Relaxed structures from a DFT study of an ordered monolayer of the sulfonic acid C10H5F17O3S (R-SO3H → RSO3* + H*, R = 1H,1H,2H,2H-perfluorodecyl, H* on a surface anion) on bare anatase TiO2(101)

They can include metastable forms, forms that only their symmetry keeps from distorting, and reference structures, such as a clean host or a free molecule. Many lattices were held, and may come from another functional. Learned potentials proposed many of the starting structures, and made any amorphous part.

A slab (20 C, 34 F, 10 H, 54 O, 2 S and 24 Ti atoms), relaxed in rev-vdW-DF2 with the first 18 atoms held:
144
Lattice="-9.4376 5.1237 0 -1.8875 -5.1237 0 0 0 48" pbc="T T F"
O -1.889 -3.598 1
O -7.552 1.525 1
O -3.777 1.525 1
O -7.552 -1.496 1.66
O -3.777 -1.496 1.66
O -9.44 3.627 1.66
Ti -5.664 -2.004 1.879
Ti -1.889 -2.004 1.879
Ti -7.551 3.12 1.879
Ti -1.89 -4.779 2.408
O -9.439 -0.04 2.402
O -5.664 -0.04 2.402
O -1.889 -0.04 2.402
Ti -7.552 0.345 2.408
Ti -3.777 0.345 2.408
O -5.664 -2.953 3.378
O -1.889 -2.953 3.378
O -7.552 2.171 3.378
O -7.548 -0.088 4.476
O -3.773 -0.091 4.489
O -9.441 5.034 4.484
Ti -1.887 -3.467 5.323
Ti -7.549 1.653 5.324
Ti -3.773 1.655 5.327
O -3.774 -3.049 5.394
O -9.439 2.072 5.395
O -5.658 2.069 5.394
O -5.658 -1.558 5.99
O -1.888 -1.56 5.997
O -7.551 3.567 5.98
Ti -7.55 -1.187 6.067
Ti -3.774 -1.185 6.077
Ti -9.436 3.937 6.071
O -1.894 -4.488 6.889
O -7.552 0.634 6.882
O -3.759 0.629 6.897
O -7.546 -1.576 8.02
O -3.77 -1.573 8.071
O -9.43 3.562 8.05
Ti -1.886 -4.879 8.818
Ti -7.543 0.229 8.826
Ti -3.768 0.236 8.829
O -9.437 0.645 8.925
O -5.653 0.622 8.919
O -1.882 0.631 8.955
O -5.646 -3.016 9.54
O -1.891 -3.008 9.551
O -7.546 2.103 9.56
Ti -5.655 2.492 9.639
Ti -3.767 -2.628 9.683
Ti -9.43 2.49 9.657
O -7.554 -0.824 10.378
O -9.442 4.339 10.426
O -3.758 -0.807 10.453
O -5.579 2.123 11.563
O -9.496 2.164 11.593
O -3.775 -2.992 11.695
Ti -9.437 4.033 12.342
Ti -7.517 -1.173 12.357
Ti -3.829 -1.091 12.376
O -9.436 -0.76 12.436
O -5.649 -0.774 12.455
O -1.893 -0.697 12.501
O -7.536 0.791 12.79
O -1.856 -4.443 13.231
Ti -9.36 1.088 13.151
Ti -5.687 1.225 13.248
Ti -3.765 -4.027 13.278
O -3.808 0.68 13.282
O -9.423 2.881 13.926
O -5.656 2.921 13.902
O -3.789 -2.206 14.032
H -9.8 3.131 14.842
H -3.814 -1.853 14.964
O -8.839 0.469 15.063
O -6.35 0.544 15.092
O -1.847 0.516 15.257
S -7.611 0.756 15.89
O -1.175 -1.701 16.092
S -2.043 -0.535 16.306
H -7.358 -1.487 16.538
O -3.453 -0.893 16.472
O -7.662 2.034 16.555
C -7.551 -0.557 17.094
H -2.376 -4.388 17.459
H -8.553 -0.609 17.543
H -5.481 -0.119 17.623
C -1.423 0.252 17.79
C -6.467 -0.189 18.109
H -2.144 1.029 18.084
H -0.789 -1.725 18.444
H -6.703 0.79 18.558
F -5.754 -2.37 18.782
C -1.171 -0.789 18.885
C -6.356 -1.201 19.228
F -10.23 -0.139 19.183
H -2.091 -1.014 19.442
F -7.595 -1.56 19.711
C -0.111 -0.295 19.848
F -4.34 -0.138 19.889
F -2.326 -4.175 20.349
C -5.518 -0.624 20.416
F -8.763 2.705 20.557
F -6.215 0.43 20.937
C -9.325 3.855 21.049
F -4.225 -2.493 21.053
C -5.148 -1.625 21.561
F -1.119 -1.577 21.566
F -9.188 -0.176 21.68
F -6.26 -2.327 21.923
C -8.439 4.414 22.213
F -3.559 -0.088 22.486
F -7.113 2.503 22.72
F -11.029 0.281 22.833
C -4.571 -0.936 22.853
C -8.026 3.34 23.287
F -3.113 -2.769 23.36
F -5.577 -0.212 23.42
F -9.131 2.616 23.639
C -4.013 -1.926 23.935
F -8.289 -0.311 24.227
F -5.061 -2.661 24.415
C -7.418 3.973 24.592
F -2.065 -0.791 24.717
F -5.921 2.149 25.016
C -3.293 -1.216 25.141
F -10.28 -0.429 25.213
F -4.017 -0.132 25.537
C -6.852 2.937 25.626
F -2.628 -3.365 25.97
F -7.884 2.149 26.055
C -3.098 -2.151 26.384
F -6.889 -0.945 26.478
C -8.055 -1.532 26.878
F -4.303 -2.328 26.997
F -0.836 -1.616 27.008
F -8.866 -0.575 27.415
C -2.105 -1.603 27.462
F -5.105 1.541 27.561
F -2.436 -0.339 27.815
C -5.824 2.585 28.027
F -2.178 -2.394 28.556
F -6.948 2.118 28.612
F -6.979 -1.888 28.959

A slab (20 C, 34 F, 10 H, 54 O, 2 S and 24 Ti atoms), relaxed in rev-vdW-DF2 with the first 18 atoms held:
144
Lattice="-5.6626 -5.1237 0 5.6626 -5.1237 0 0 0 48" pbc="T T F"
O -0.002 -8.722 1
O -1.889 -3.598 1
O 1.886 -3.598 1
O -1.889 -6.62 1.66
O 1.886 -6.62 1.66
O -0.002 -1.496 1.66
Ti -0.001 -7.128 1.879
Ti -1.889 -2.004 1.879
Ti 1.886 -2.004 1.879
Ti -0.002 -9.903 2.408
O -3.777 -5.164 2.402
O -0.002 -5.164 2.402
O 3.773 -5.164 2.402
Ti -1.89 -4.779 2.408
Ti 1.885 -4.779 2.408
O -0.001 -8.077 3.378
O -1.889 -2.953 3.378
O 1.886 -2.953 3.378
O -1.888 -5.209 4.486
O 1.887 -5.209 4.483
O -0.001 -0.084 4.485
Ti -0.001 -8.587 5.318
Ti -1.89 -3.468 5.33
Ti 1.892 -3.457 5.321
O -1.886 -8.167 5.395
O 1.885 -8.167 5.391
O 0.001 -3.045 5.394
O -3.774 -6.677 5.991
O 0 -6.674 5.992
O 3.773 -6.676 5.991
Ti -1.884 -6.298 6.083
Ti 1.886 -6.303 6.068
Ti -0.002 -1.19 6.075
O 0.004 -9.603 6.891
O -1.892 -4.482 6.894
O 1.892 -4.483 6.887
O -0.003 -1.558 8.042
O -1.88 -6.682 8.053
O 1.886 -6.681 8.055
Ti -0.003 -9.99 8.801
Ti 1.9 -4.864 8.813
Ti -1.89 -4.888 8.852
O -3.779 -4.465 8.936
O 0.004 -4.484 8.929
O 3.784 -4.473 8.931
O 1.891 -2.998 9.527
O 0.002 -8.128 9.586
O -1.884 -3.002 9.555
Ti -1.883 -7.724 9.682
Ti 1.89 -7.737 9.662
Ti 0.004 -2.642 9.655
O -1.894 -5.913 10.431
O 1.9 -5.891 10.426
O 0.011 -0.808 10.4
O -1.955 -8.098 11.616
O 1.937 -8.058 11.622
O 0.027 -2.989 11.621
Ti 1.938 -6.166 12.344
Ti -0.013 -1.09 12.287
O 0.008 -5.811 12.447
Ti -1.902 -6.258 12.451
O 3.792 -5.872 12.473
O -3.78 -5.838 12.496
O -0.005 -9.455 12.871
O -1.919 -4.38 13.192
Ti -3.801 -3.964 13.189
Ti -0.015 -4.021 13.243
O 1.935 -4.423 13.278
Ti 3.815 -3.881 13.269
O 0.016 -2.203 13.94
O -1.868 -7.317 13.959
O 1.89 -7.298 13.955
H 1.706 -6.908 14.881
H 0.05 -1.916 14.905
O -0.101 -4.613 15.145
O -4.338 -4.481 15.148
O 4.5 -4.49 15.255
S 0.108 -9.972 15.944
O 1.423 -6.199 16.229
O 0.14 -1.138 16.325
S 0.301 -5.261 16.445
H 1.728 -3.425 16.752
O -0.838 -5.817 17.137
H -0.17 -8.014 17.222
C 0.197 -9.026 17.447
C 0.959 -3.897 17.383
H -3.42 -3.162 17.476
H 0.126 -3.192 17.518
H -3.551 -4.885 17.939
C -4.035 -3.898 18.015
H -0.515 -9.526 18.123
H 2.345 -5.092 18.551
F -2.715 -7.589 18.746
C 1.523 -4.378 18.713
H 0.749 -4.88 19.314
C 1.553 -8.646 19.485
C 2.05 -3.197 19.505
F 0.782 -7.506 19.638
F -2.21 -2.103 19.598
F 1.021 -2.341 19.838
F -1.885 -4.28 19.863
F -4.73 -4.534 20.184
C -2.727 -3.243 20.164
F 3.891 -4.361 20.379
C 2.786 -3.661 20.797
F -1.642 -6.776 21.106
F 1.959 -4.524 21.463
C -2.796 -3.075 21.728
C -2.421 -7.665 21.789
F -1.067 -1.435 21.931
F 1.911 -7.266 22.009
F -0.511 -3.577 22.144
F -3.539 -7.025 22.239
F -3.171 -4.275 22.259
C -1.461 -2.64 22.433
F -0.474 -8.795 22.567
C -1.608 -8.193 23.027
F -0.429 -6.153 23.419
F 3.292 -3.996 23.677
C -1.582 -2.505 24.001
C -1.196 -7.083 24.06
F 0.171 -0.895 24.229
F 3.134 -6.686 24.275
F -2.33 -6.483 24.524
F -1.986 -3.703 24.516
F 0.692 -3.042 24.488
C -0.255 -2.091 24.732
F 0.747 -8.237 24.838
C -0.387 -7.627 25.293
F 0.834 -5.615 25.729
F -1.154 -8.549 25.946
C 0.033 -6.537 26.335
C -0.394 -1.939 26.288
F 4.354 -6.09 26.567
F -4.226 -5.518 26.573
F -1.086 -5.917 26.811
F -0.821 -3.118 26.825
F 1.857 -2.53 26.902
C 0.929 -1.557 27.034
F 1.941 -7.728 27.206
C 0.815 -7.084 27.578
F 0.048 -7.925 28.304
F 0.644 -1.41 28.349
F 1.156 -6.03 28.355

A slab (20 C, 34 F, 10 H, 54 O, 2 S and 24 Ti atoms), relaxed in rev-vdW-DF2 with the first 18 atoms held:
144
Lattice="-5.6626 -5.1237 0 5.6626 -5.1237 0 0 0 48" pbc="T T F"
O -0.002 -8.722 1
O -1.889 -3.598 1
O 1.886 -3.598 1
O -1.889 -6.62 1.66
O 1.886 -6.62 1.66
O -0.002 -1.496 1.66
Ti -0.001 -7.128 1.879
Ti -1.889 -2.004 1.879
Ti 1.886 -2.004 1.879
Ti -0.002 -9.903 2.408
O -3.777 -5.164 2.402
O -0.002 -5.164 2.402
O 3.773 -5.164 2.402
Ti -1.89 -4.779 2.408
Ti 1.885 -4.779 2.408
O -0.001 -8.077 3.378
O -1.889 -2.953 3.378
O 1.886 -2.953 3.378
O -1.889 -5.206 4.477
O 1.888 -5.212 4.486
O -0.002 -0.088 4.486
Ti -0.003 -8.594 5.318
Ti -1.889 -3.453 5.334
Ti 1.89 -3.469 5.319
O -1.888 -8.171 5.394
O 1.883 -8.169 5.393
O 0.002 -3.046 5.393
O -3.774 -6.677 5.986
O -0.002 -6.676 5.989
O 3.774 -6.678 5.991
Ti -1.888 -6.291 6.049
Ti 1.881 -6.312 6.08
Ti 0.004 -1.191 6.083
O 0.006 -9.611 6.89
O -1.89 -4.479 6.888
O 1.88 -4.486 6.89
O -1.89 -6.675 8.022
O 1.896 -6.69 8.056
O -0.007 -1.569 8.054
Ti -0.004 -10.012 8.807
Ti 1.893 -4.885 8.811
Ti -1.888 -4.861 8.854
O -3.779 -4.478 8.942
O 0.003 -4.476 8.936
O 3.775 -4.486 8.918
O -0.003 -8.125 9.528
O 1.891 -3.002 9.536
Ti -1.886 -7.713 9.581
O -1.888 -3.013 9.59
Ti 1.873 -7.759 9.692
Ti 0.013 -2.64 9.699
O -1.88 -5.928 10.409
O 1.873 -5.913 10.425
O 0.001 -0.797 10.419
O -1.881 -8.114 11.54
O 1.845 -8.095 11.646
O 0.042 -2.982 11.654
Ti 1.902 -6.222 12.336
Ti -0.02 -1.1 12.327
Ti -1.895 -6.239 12.44
O 3.772 -5.873 12.409
O -3.778 -5.814 12.438
O 0.002 -5.811 12.473
Ti 3.782 -3.883 13.093
O -0.038 -9.563 13.215
O -1.893 -4.396 13.221
O 1.929 -4.437 13.248
Ti -3.778 -4.012 13.293
Ti 0.018 -4.012 13.319
O -1.921 -7.37 13.902
O 1.889 -7.316 13.961
O 0.006 -2.178 13.961
H 1.843 -6.862 14.885
H 0.02 -1.728 14.887
O -3.868 -4.601 15.198
O 0.05 -4.532 15.224
O 1.869 -5.953 16.079
O 0.044 -0.92 16.148
O -0.252 -8.716 16.16
S -4.997 -4.705 16.231
S 0.725 -5.104 16.467
H 2.184 -3.244 16.585
O -0.25 -5.694 17.341
C 1.468 -3.699 17.289
H 0.65 -2.991 17.496
H -3.363 -5.533 17.648
H -2.743 -3.078 17.596
C -4.135 -4.76 17.782
H 2.96 -4.899 18.323
C -3.523 -3.449 18.28
H 1.372 -7.792 18.405
F -2.002 -7.486 18.539
H -4.894 -5.134 18.488
C 2.151 -4.194 18.569
H 1.424 -4.701 19.224
C 2.75 -3.025 19.329
F -1.971 -4.788 19.463
F -1.216 -2.112 19.521
C -2.899 -3.783 19.63
F 1.753 -2.122 19.656
F 4.409 -4.389 20.318
C -2.175 -2.618 20.369
F -3.884 -4.257 20.474
F 2.565 -6.761 20.608
F -0.479 -6.935 20.699
C 3.461 -3.45 20.653
F -0.513 -3.955 21.426
F 2.514 -4.04 21.444
C -1.491 -7.436 21.469
F -2.406 -6.455 21.714
C -1.487 -3.041 21.723
F 0.161 -1.326 21.8
F -2.435 -3.628 22.508
F 0.022 -8.877 22.617
C -0.82 -1.892 22.559
F 3.889 -6.081 22.842
C -0.885 -7.886 22.851
F 0.846 -6.239 22.883
F -1.897 -8.372 23.627
C -0.163 -6.74 23.653
F 0.728 -3.349 23.653
F -1.073 -5.754 23.902
C -0.192 -2.378 23.923
F -4.132 -5.851 24.006
F -1.191 -2.9 24.692
F 1.387 -8.161 24.791
C 0.525 -1.258 24.758
C 0.456 -7.19 25.029
F 5.273 -5.409 25.049
F 2.172 -5.525 25.078
F -0.538 -7.701 25.814
C 1.16 -6.044 25.831
F 2.077 -2.711 25.864
F 0.247 -5.067 26.105
C 1.146 -1.746 26.114
F -2.784 -5.199 26.257
C -3.799 -5.757 26.949
F 0.162 -2.263 26.905
F 2.737 -7.411 27.04
C 1.787 -6.467 27.203
F -4.671 -4.791 27.317
F 2.362 -5.372 27.754
F 0.842 -6.929 28.049
F -3.295 -6.329 28.067

A slab (20 C, 34 F, 10 H, 54 O, 2 S and 24 Ti atoms), relaxed in rev-vdW-DF2 with the first 18 atoms held:
144
Lattice="-5.6626 -5.1237 0 5.6626 -5.1237 0 0 0 48" pbc="T T F"
O -0.002 -8.722 1
O -1.889 -3.598 1
O 1.886 -3.598 1
O -1.889 -6.62 1.66
O 1.886 -6.62 1.66
O -0.002 -1.496 1.66
Ti -0.001 -7.128 1.879
Ti -1.889 -2.004 1.879
Ti 1.886 -2.004 1.879
Ti -0.002 -9.903 2.408
O -3.777 -5.164 2.402
O -0.002 -5.164 2.402
O 3.773 -5.164 2.402
Ti -1.89 -4.779 2.408
Ti 1.885 -4.779 2.408
O -0.001 -8.077 3.378
O -1.889 -2.953 3.378
O 1.886 -2.953 3.378
O -1.89 -5.21 4.484
O 1.884 -5.21 4.486
O -0.001 -0.085 4.483
Ti -0.001 -8.585 5.316
Ti -1.894 -3.459 5.322
Ti 1.888 -3.468 5.33
O -1.888 -8.167 5.391
O 1.884 -8.169 5.396
O -0.003 -3.046 5.394
O -3.776 -6.676 5.99
O -0.003 -6.676 5.993
O 3.771 -6.678 5.99
Ti -1.89 -6.304 6.07
Ti 1.883 -6.298 6.083
Ti -0.001 -1.19 6.072
O -0.007 -9.604 6.888
O -1.894 -4.485 6.888
O 1.891 -4.481 6.892
O 0.001 -1.56 8.037
O -1.89 -6.683 8.059
O 1.881 -6.681 8.054
Ti 0.002 -9.987 8.798
Ti -1.9 -4.865 8.818
Ti 1.89 -4.887 8.852
O -3.783 -4.475 8.932
O -0.003 -4.481 8.924
O 3.777 -4.466 8.94
O -1.891 -2.998 9.529
O -0.003 -8.129 9.583
O 1.885 -3.001 9.556
Ti -0.003 -2.64 9.647
Ti -1.89 -7.736 9.665
Ti 1.883 -7.724 9.683
O -1.885 -5.893 10.432
O 1.883 -5.91 10.431
O -0.008 -0.807 10.391
O -1.938 -8.061 11.635
O 1.951 -8.097 11.609
O -0.02 -2.987 11.616
Ti 0.019 -1.073 12.28
Ti 1.905 -6.256 12.449
Ti -1.933 -6.174 12.352
O -3.784 -5.87 12.463
O -0.004 -5.816 12.48
O 3.782 -5.828 12.478
O 0.008 -9.449 12.868
O 1.92 -4.385 13.21
Ti 0.015 -4.004 13.233
Ti 3.802 -3.972 13.198
O -1.927 -4.423 13.264
Ti -3.804 -3.879 13.267
O 1.9 -7.319 13.949
O -0.011 -2.177 13.919
O -1.895 -7.308 13.979
H -1.731 -6.896 14.894
H -0.016 -1.931 14.894
O 4.358 -4.557 15.159
O -4.48 -4.493 15.223
O 0.065 -4.441 15.188
S -0.066 -10.006 15.937
O -1.423 -6.087 16.228
O -0.036 -1.166 16.341
S -0.137 -5.372 16.356
O 1.02 -6.206 16.585
H -0.601 -8.062 17.123
C -0.187 -9.034 17.424
H -1.038 -3.479 17.444
H 1.804 -8.201 17.55
H 1.376 -2.912 17.53
C -0.331 -4.267 17.746
H 4.74 -4.455 18.038
C 1.163 -8.884 18.126
H -3.993 -4.73 18.246
H 1.764 -4.521 18.224
C 1.021 -3.71 18.2
H -0.786 -4.893 18.528
C 0.928 -8.313 19.517
F 0.092 -7.21 19.462
F -2.969 -6.756 19.518
F 2.753 -6.809 19.515
C 0.877 -3.158 19.605
F 0.011 -2.079 19.612
F -2.536 -3.792 20.122
F 3.116 -3.731 20.114
C 2.247 -7.87 20.224
C 2.224 -2.7 20.248
F 0.298 -9.257 20.296
F 0.335 -4.128 20.422
C 2.121 -7.465 21.737
F -1.693 -5.889 21.749
F 3.914 -5.89 21.749
F 1.211 -6.451 21.825
C 2.138 -2.296 21.764
F 1.245 -1.268 21.867
F -1.285 -8.003 22.31
F -1.293 -2.876 22.294
F 1.659 -8.549 22.423
C -2.172 -6.973 22.426
C 3.459 -6.991 22.414
F 1.676 -3.372 22.464
C 3.327 -6.628 23.941
C -2.301 -6.6 23.952
F -0.482 -5.054 23.975
F 5.148 -5.08 23.973
F -3.196 -5.577 24.071
F 2.431 -5.606 24.064
F -0.054 -7.171 24.518
F -0.084 -2.073 24.505
F -2.771 -7.689 24.625
C -0.958 -6.153 24.631
F -2.805 -2.597 24.608
C -0.99 -1.058 24.622
C 4.549 -5.83 26.145
F 0.747 -9.426 26.24
C -1.085 -5.794 26.152
F 0.761 -4.246 26.231
F -1.978 -4.774 26.304
F 3.671 -4.797 26.3
F -1.53 -6.886 26.84
F 1.164 -6.332 26.814
C 0.248 -5.339 26.835
F -1.575 -1.795 26.826
F 1.131 -1.271 26.807
C 0.223 -0.271 26.834
F 5.615 -5.094 28.125
F -0.023 -5.031 28.124

A slab (10 C, 17 F, 5 H, 35 O, 1 S and 16 Ti atoms), relaxed in rev-vdW-DF2 with the first 12 atoms held:
84
Lattice="1.8875 5.1237 0 -7.5501 0 0 0 0 48" pbc="T T F"
O -3.777 1.525 1
O -0.002 1.525 1
O -5.664 3.627 1.66
O -1.889 3.627 1.66
Ti -3.776 3.12 1.878
Ti -0.001 3.12 1.878
Ti -3.777 0.345 2.408
Ti -0.002 0.345 2.408
O -3.777 5.083 2.402
O -0.002 5.083 2.402
O -3.776 2.171 3.378
O -0.001 2.171 3.378
O -5.667 5.034 4.484
O -1.888 5.037 4.481
Ti 0 1.648 5.335
Ti -3.782 1.664 5.317
O -5.665 2.071 5.399
O -1.891 2.077 5.39
O -3.779 3.57 5.977
O -0.002 3.566 6
Ti -5.666 3.945 6.082
Ti -1.888 3.933 6.061
O -3.772 0.638 6.888
O -0.008 0.631 6.893
O -1.919 3.552 8.036
O -5.644 3.556 8.055
Ti -3.795 0.26 8.799
Ti 0.005 0.219 8.864
O -5.664 0.639 8.937
O -1.896 0.629 8.934
O -0.004 2.125 9.499
O -3.782 2.097 9.601
Ti -1.881 2.48 9.623
Ti -5.672 2.518 9.683
O -5.662 4.322 10.446
O -1.891 4.308 10.394
O -5.794 2.12 11.611
O -1.786 2.148 11.614
Ti -1.922 4.071 12.277
Ti -5.666 3.932 12.5
O -3.788 4.316 12.469
O 0.006 4.408 12.486
O -3.79 0.801 12.803
Ti -1.911 1.118 13.155
Ti -5.699 1.168 13.231
O -0.004 0.657 13.352
O -1.822 2.926 13.95
O -5.658 2.841 13.984
H -1.79 3.167 14.901
O -5.032 0.37 15.056
O -2.548 0.631 15.113
S -3.8 0.415 15.905
H -4.051 2.711 16.145
O -1.823 4.351 16.727
C -3.988 1.894 16.885
H -6.114 1.488 17.14
F -5.883 4.068 17.291
H -3.069 2.01 17.478
C -5.25 1.815 17.743
C -5.585 3.185 18.309
H -5.12 1.102 18.57
F -0.321 2.641 18.608
F -4.504 3.713 18.991
F -1.744 0.297 19.054
C 0.759 3.122 19.297
F -2.007 4.184 20.034
C 0.355 4.46 20.004
F -6.458 2.215 20.27
F 1.395 4.848 20.797
C -0.949 4.354 20.88
F -3.248 1.572 20.95
F -0.845 3.262 21.691
C -3.123 0.489 21.778
F -5.487 0.134 21.85
F -2.069 0.687 22.618
C -4.417 0.373 22.661
F -4.884 2.725 22.711
C -4.734 1.641 23.527
F -2.374 4.44 23.514
F 0.426 1.371 23.613
C -6.035 1.539 24.392
F -3.698 1.87 24.385
F -6.172 2.694 25.084
F -5.958 0.515 25.269

A slab (10 C, 17 F, 5 H, 35 O, 1 S and 16 Ti atoms), relaxed in rev-vdW-DF2 with the first 12 atoms held:
84
Lattice="1.8875 5.1237 0 -7.5501 0 0 0 0 48" pbc="T T F"
O -3.777 1.525 1
O -0.002 1.525 1
O -5.664 3.627 1.66
O -1.889 3.627 1.66
Ti -3.776 3.12 1.878
Ti -0.001 3.12 1.878
Ti -3.777 0.345 2.408
Ti -0.002 0.345 2.408
O -3.777 5.083 2.402
O -0.002 5.083 2.402
O -3.776 2.171 3.378
O -0.001 2.171 3.378
O -5.667 5.032 4.483
O -1.888 5.035 4.479
Ti 0 1.646 5.333
Ti -3.782 1.662 5.318
O -5.665 2.067 5.4
O -1.89 2.073 5.39
O -3.779 3.567 5.974
O -0.002 3.564 5.996
Ti -5.667 3.943 6.078
Ti -1.888 3.931 6.055
O -3.774 0.633 6.887
O -0.007 0.626 6.891
O -1.917 3.545 8.029
O -5.642 3.549 8.051
Ti -3.795 0.251 8.799
Ti 0.006 0.211 8.86
O -5.664 0.629 8.935
O -1.895 0.618 8.928
O -0.002 2.116 9.494
O -3.781 2.089 9.591
Ti -1.881 2.472 9.609
Ti -5.672 2.511 9.678
O -5.665 4.313 10.441
O -1.893 4.294 10.39
O -5.783 2.109 11.606
O -1.789 2.124 11.596
Ti -1.928 4.049 12.276
Ti -5.671 3.93 12.494
O -3.79 4.31 12.471
O -0.002 4.388 12.484
O -3.793 0.777 12.819
Ti -1.913 1.109 13.139
Ti -5.697 1.169 13.228
O -0.008 0.65 13.341
O -1.85 2.894 13.931
O -5.681 2.842 13.977
H -1.853 3.139 14.895
O -5.036 0.437 15.088
O -2.546 0.602 15.156
S -3.792 0.253 15.892
O -1.858 4.027 16.443
H -3.676 2.414 16.8
H -6.07 1.697 17.004
C -3.932 1.432 17.228
C -5.355 1.388 17.783
H -3.167 1.149 17.969
H -5.62 0.371 18.108
F -0.122 3.192 18.495
F -5.07 3.585 18.662
C -5.52 2.312 18.969
F -0.005 1.171 19.402
C 0.54 2.428 19.419
F -4.775 1.875 20.043
F -1.414 4.65 20.46
F -2.015 2.514 20.575
C 0.306 3.037 20.839
F 1.099 4.136 20.984
C -1.183 3.462 21.098
F 0.661 2.105 21.773
F -3.789 4.038 22.004
C -1.517 3.632 22.621
F -4.465 0.644 22.697
C -2.833 4.442 22.894
F -1.639 2.389 23.172
F -0.481 4.285 23.223
F -7.434 0.03 23.829
C -3.389 4.251 24.343
F -3.868 2.982 24.468
C -6.44 0.093 24.741
F -6.015 1.369 24.839
F -2.37 4.436 25.235
F -5.037 4.832 25.943

A slab (10 C, 17 F, 5 H, 35 O, 1 S and 16 Ti atoms), relaxed in rev-vdW-DF2 with the first 12 atoms held:
84
Lattice="1.8875 5.1237 0 -7.5501 0 0 0 0 48" pbc="T T F"
O -3.777 1.525 1
O -0.002 1.525 1
O -5.664 3.627 1.66
O -1.889 3.627 1.66
Ti -3.776 3.12 1.878
Ti -0.001 3.12 1.878
Ti -3.777 0.345 2.408
Ti -0.002 0.345 2.408
O -3.777 5.083 2.402
O -0.002 5.083 2.402
O -3.776 2.171 3.378
O -0.001 2.171 3.378
O -5.663 5.036 4.478
O -1.891 5.032 4.48
Ti -3.776 1.65 5.332
Ti -0.006 1.664 5.318
O -5.665 2.075 5.386
O -1.891 2.067 5.398
O -3.776 3.565 5.993
O -0.004 3.569 5.974
Ti -5.663 3.934 6.057
Ti -1.892 3.945 6.071
O -3.791 0.626 6.887
O 0.004 0.636 6.885
O -5.688 3.547 8.028
O -1.863 3.551 8.047
Ti -0.022 0.249 8.799
Ti -3.77 0.217 8.854
O -5.673 0.613 8.941
O -1.892 0.639 8.915
O -3.777 2.124 9.481
O -0.007 2.087 9.598
Ti -5.654 2.474 9.616
Ti -1.893 2.514 9.664
O -5.72 4.3 10.387
O -1.874 4.314 10.436
O -5.517 2.142 11.589
O -2.025 2.108 11.606
Ti -5.73 4.058 12.279
Ti -1.915 3.919 12.478
O -0.031 4.317 12.498
O -3.789 4.382 12.455
O -0.028 0.794 12.799
Ti -5.651 1.094 13.122
Ti -1.905 1.173 13.232
O -3.786 0.658 13.337
O -5.739 2.912 13.941
O -1.917 2.844 13.968
H -6.328 3.068 14.718
O -6.229 0.447 15.016
O -1.155 0.474 15.188
S 0.131 0.856 15.842
O 0.22 2.254 16.235
H -3.294 4.517 16.934
H -5.765 3.934 16.988
C -5.397 4.928 17.283
C -3.936 4.909 17.74
H -0.416 0.234 18.035
H -5.478 0.799 17.99
F -1.62 3.097 18.423
F -4.235 2.76 18.724
C -3.74 4.033 18.957
F -3.555 0.022 19.28
C -2.234 3.899 19.35
F -4.423 4.533 20.044
F -0.25 1.701 20.4
F 0.358 3.835 20.436
C -1.958 3.323 20.775
F -2.741 2.222 20.965
C -0.463 2.907 21.009
F -2.292 4.274 21.698
F -5.403 2.3 21.866
C -0.091 2.786 22.53
F -6.641 0.624 22.645
C -6.342 1.947 22.794
F 0.082 4.046 23.025
F -1.126 2.188 23.188
F -3.613 1.213 23.654
C -5.739 2.159 24.222
F -5.24 3.423 24.309
C -4.576 1.185 24.601
F -3.127 5.041 24.744
F -6.733 2.005 25.148
F -4.042 1.591 25.776
